Calculated properties

Si, C-O pair (C_i–O_i), charge +1, spin 1/2, about Cs symmetry, nucleus: Si with 1 C at 1.81 Å and 3 Si at 2.34 to 2.39 Å, 1.81 Å from the atom with the most spin / DFT-HSE06 (remark: sensitive to the k-mesh; rough, as it's sensitive to the k-mesh; the isotropic part lacks core polarization) / principal ²⁹Si hyperfine value (smallest in size): 27.1 MHz / principal ²⁹Si hyperfine value (middle in size): 30.2 MHz / principal ²⁹Si hyperfine value (largest in size): 32.6 MHz